Calculated properties

Task: estimate the PBE result for YNaSe2 in R-3m, no. 166.
Answer: theoretical band gap 1.87 eV

Task: estimate the HSE06@PBE result for a two-dimensional structure of GaInTe2.
Answer: theoretical band gap 1.80 eV

Q: What does optB88-vdW give for AlIn2N3 in Immm, no. 71?
A: The theoretical band gap is 0.97 eV.

Q: What does PBEsol give for Nb2AsP in Pc (-3% biaxial strain in the (001) plane)?
A: The theoretical band gap is 0.00 eV.

Task: estimate the LDA result for Bi2Se in P-3m1 (-0.5% biaxial strain in the (0001) plane).
Answer: theoretical band gap 0.00 eV

Task: estimate the r2SCAN result for Sr8Cs2Si3S5 in Fmm2, no. 42.
Answer: theoretical band gap 0.00 eV

Q: What does PBE give for LuAgS2 in I41/amd (+1.6% biaxial strain in the (100) plane)?
A: The theoretical band gap is 0.95 eV.

Q: What does r2SCAN give for Sn2Co3Ag3 in P4mm, no. 99?
A: The theoretical band gap is 0.00 eV.

Task: estimate the WC result for Au3Fe2 in I4/mmm, no. 139.
Answer: theoretical band gap 0.00 eV

Q: What does r2SCAN give for InScYN3 in P3m1, no. 156 ((10-10) plane strained biaxially by -0.8%)?
A: The theoretical band gap is 1.57 eV.

Task: estimate the r2SCAN result for α-B6O.
Answer: theoretical band gap 2.10 eV

Q: What does r2SCAN+D4 give for 19H-SiC?
A: The theoretical band gap is 2.36 eV.
As measured, SiC (hexagonal, P63mc) has a band gap of 3.26 eV.